Calculated properties

At the r²SCAN level, orthorhombic Mg₆PdRh₅ (#65) shows a Re εr at 633 nm wavelength of -5.8 and an Im(ε) at 633 nm of 15.

According to r²SCAN, hexagonal As₂ZnZr₆ (#189) has a Re εr at 633 nm wavelength of 1.5 and an Im(ε) at 633 nm of 23.

According to r²SCAN, monoclinic Ag₅CuGa₄ (#12) has a Re εr at 633 nm wavelength of -22 and an Im(ε) at 633 nm of 23.

According to r²SCAN, hexagonal F₆LaRb₂ (#189) has a Re εr at 633 nm wavelength of 1.6 and an Im(ε) at 633 nm of 0.17.